SrPbSi2O6 in P4/mmm was studied in MACE-MPA-0 (machine-learned potential) (remark: without LO-TO splitting), where its highest phonon wavenumber at q = 0 (without LO–TO splitting) equals 629 cm^-1.